First-principles data

formula & symmetry & theory & remark & net moment [μB/atom] \\
\hline
Ca2Y2HfCO2N2 & P4/nmm & r2SCAN meta-GGA & - & 0.0 \\
HfMg2 & #164 & r2SCAN meta-GGA & - & 0.0 \\
Sc4GeTe4 & #12 & r2SCAN+rVV10 & - & 0.0 \\
NaZn3GaSe5 & P213 & r2SCAN+rVV10 & - & 0.0 \\
ReCuO4 & #88 & r2SCAN+U+rVV10 & - & 0.0 \\
Pd3Pt3SiBi2 & #189 & DFT-LDA & - & 0.0 \\
IrCa2As & #38 & r2SCAN+rVV10 & - & 0.0 \\
WYO4 & #13 & r2SCAN meta-GGA & - & 0.0 \\
ZnGeO3 & #151 & r2SCAN meta-GGA & - & 0.0 \\
Ba3TiO5 & P4/ncc & r2SCAN meta-GGA & - & 0.0 \\
In3Hf4C2 & #156 & r2SCAN meta-GGA & the magnetic order is undecided & 0.0 \\
InHg2Sr & #63 & r2SCAN+rVV10 & - & 0.0 \\